Simulation summary

| formula | space group | theory | remark | bulk modulus B [GPa] |
|---|---|---|---|---|
| BaCd2F6 | Immm | PET-MAD-S 1.6 (machine-learned potential) | - | 85 |
| B6Hf2Mg | P6/mmm | PBEsol | - | 223 |
| CuLaYZn | F-43m | PET-MAD-S 1.6 (machine-learned potential) | - | 58 |
| Cu2Ga2SSe3 | C2 | PBEsol | - | 75 |
| ClFIY | R3m | r2SCAN+D3(BJ) | - | 31 |
| IPSr2 | P-3m1 | PET-OMat-S (machine-learned potential) | - | 26 |
| Al2AuPdTa2 | C2/m | EAM (force field) | doubtful: it relaxed to a cell whose proportions differ from the given one's by over 8% | 151 |
| Au2BaBi2Ca | P-3m1 | HSE06 | - | 44 |
| PtZnZr6 | Pm-3 | PBEsol | - | 122 |
| HgMg3S2Se4Zn2 | P1 | PET-OMat-S+D3(BJ) (machine-learned potential) | - | 56 |
| Lu3MgO | Pm-3m | PBEsol | - | 81 |
| SSc2Se | P63/mmc | PET-OMat-S (machine-learned potential) | - | 91 |